Calculated properties

[r2SCAN+rVV10] bare Si(100) p(2×2) surface with tilted dimers, surface Si atom (bonded to 3 Si, and to O of the adsorbate; 0.3 Å below the adsorbate-free surface's top heavy atom; one of 2 alike) beside reacted RuO4 (inserted into a surface Si-Si bond), adsorbed at a surface density of 0.85 × 10¹⁴ per cm² (remark: other products may be lower): minimum Si–Si bond length = 2.33 Å, maximum Si–Si bond length = 2.44 Å, bond length between surface Si and adsorbate O = 1.63 Å
[r2SCAN+rVV10] clean C54-TiSi2(001), surface Si atom (bonded to 2 Si and 4 Ti, and to Si of the adsorbate; 0.1 Å above the adsorbate-free surface's top heavy atom; one of 2 alike) beside reacted SiH3Cl (split into SiH3 (on Si and Ti) and Cl (on Ti)), adsorbed at a surface density of 0.64 × 10¹⁴ per cm² (remark: the thin slab distorts; the surface is metastable, as it has a lower form; other products may be lower): minimum Si–Si bond length = 2.53 Å, maximum Si–Si bond length = 2.55 Å, minimum Si–Ti bond length = 2.55 Å, length of the longest silicon–titanium bond = 2.96 Å, d(Si–Si) to the adsorbate = 2.33 Å